DFT results

In2TeS4 (C2/m), -1.5% biaxial strain in the (001) plane by MACE-MPA-0+D3(BJ) (machine-learned potential) → lowest zone-center optical phonon frequency (negative if imaginary) 37.96 cm^-1
orthorhombic BrCl (Cmcm), (100) in-plane biaxial strain of +1% by PBEsol+D4 (remark: doubtful: it relaxed to a cell whose proportions differ from the given one's by over 8%) → lowest zone-center optical phonon frequency (negative if imaginary) 44.61 cm^-1
tetragonal SrCu₂O₂ (I4₁/amd), -2% axial strain in the [001] direction by GGA-PBEsol → lowest zone-center optical phonon frequency (negative if imaginary) 53.89 cm^-1, average lattice thermal conductivity at 300 K 1.617 W/m·K, phonon thermal conductivity perpendicular to the c-axis at 300 K 1.480 W/m·K, c-axis lattice thermal conductivity at 300 K 1.890 W/m·K, isotropic average of the lattice thermal conductivity tensor at 300 K in the absence of isotopic disorder 1.620 W/m·K
CSi3 (P-6m2) by MEAM (force field) → lowest zone-center optical phonon frequency (negative if imaginary) 93.61 cm^-1
tetragonal Rh₃Sn (I4/mmm), (100) in-plane biaxial strain of -1% by SevenNet-l3i5 (machine-learned potential) → lowest zone-center optical phonon frequency (negative if imaginary) 103.0 cm^-1
trigonal GaAl₂N₂P (P3m1) by GGA-PBEsol → lowest zone-center optical phonon frequency (negative if imaginary) 107.7 cm^-1, phonon-limited basal-plane resistivity at 300 K 38.79 uOhm cm, c-axis electron-phonon resistivity at 300 K 56.97 uOhm cm, e-ph coupling constant 0.275, electron mean free path λ (300 K) 16.21 nm
K2TeS2 (Cmc21), on the lattice of Rb2TeS2 by HISS → lowest zone-center optical phonon frequency (negative if imaginary) 29.37 cm^-1
Be2Sn2PAs3 (C2) by r²SCAN → lowest zone-center optical phonon frequency (negative if imaginary) 87.92 cm^-1
rhombohedral PtNi₃ (R3̄m), applied [11̄00]–[0001] shear of +3% by MEAM (force field) → lowest zone-center optical phonon frequency (negative if imaginary) 79.99 cm^-1
tetragonal AlB₂N₃ (P4̄m2), (001) in-plane biaxial strain of +0.5% by GGA-PBEsol → lowest zone-center optical phonon frequency (negative if imaginary) 192.2 cm^-1
Rh3Pd3Zn3InGa2 (Cmm2), at 8 GPa by HSE → lowest zone-center optical phonon frequency (negative if imaginary) 74.18 cm^-1
rhombohedral Ca₂RhPt₃ (R3̄m), applied [11̄00]–[0001] shear of +6.75% by r²SCAN → lowest zone-center optical phonon frequency (negative if imaginary) 76.30 cm^-1
In2Al2PSb3 (P3m1), on the lattice of In2Ga2PSb3 by GGA-PBEsol → lowest zone-center optical phonon frequency (negative if imaginary) 29.82 cm^-1
trigonal MgZn₂As₂ (P3̄m1), fixed MgZn₂P₂ cell by SevenNet-l3i5 (machine-learned potential) → lowest zone-center optical phonon frequency (negative if imaginary) 64.68 cm^-1
tetragonal VIr₂Zn (P4/mmm), (001) in-plane biaxial strain of -1% by HSE → lowest zone-center optical phonon frequency (negative if imaginary) 76.48 cm^-1
trigonal Mg₂Al₂Te₄Se (P3̄m1) by vdW-DF2 → lowest zone-center optical phonon frequency (negative if imaginary) -31.52 cm^-1